With r²SCAN, we obtain for Rb2TaCl6 in Fm-3m a DOS near EF (about ±0.2 eV) of 1.083 states/eV per atom.

With r²SCAN, we obtain for a Ba-for-Ti substitution in delta-titanium nitride (1 out of 27) a DOS near EF (about ±0.4 eV) of 0.402 states/eV per atom.

With HSE, we obtain for a Sn-for-Sb substitution (site 2 of 2) in Sc5Sb4Bi in Immm (with 12.5% tin) a DOS near EF (about ±0.4 eV) of 0.162 states/eV per atom.

With TM, we obtain for a neutral Ir-site vacancy (site 2 of 3) in Fe13Ir3 intermetallic in P4/mmm (32-atom simulation cell) a DOS near EF (about ±0.4 eV) of 0.795 states/eV per atom, a degree of spin polarisation around EF of -7.83 %, a total spin moment per cell of 72.74 μ_B and a largest on-site spin moment of 2.791 μ_B.

Calculations on neutral antisite Ni on the Ga sublattice in Ni5GaBi intermetallic in P4/mmm (28-atom supercell, referenced to the pure elements) with optB86b-vdW (remark: doubtful: it includes the strain energy of another functional's geometry) yield a defect formation energy of 1.7 eV.

With HISS, we obtain for MgSnGe2O6 in C2/c a calculated energy gap of 3.6 eV.

With HSE, we obtain for neutral antisite Cu on the Al sublattice (next to 12 Al) in CuAl7 intermetallic in P1 (32-atom simulation cell) a DOS near EF (about ±0.4 eV) of 0.285 states/eV per atom.

With DFT-LDA, we obtain for Pt10PbGeP2 in I4/mmm (remark: doubtful: it includes the strain energy of another functional's geometry) a formation energy of -0.3 eV atom⁻¹.